First-principles data

TaZr4S10 (C2/m) | rVV10 (remark: without LO-TO splitting) | highest phonon wavenumber at q = 0 (without LO–TO splitting): 335 1/cm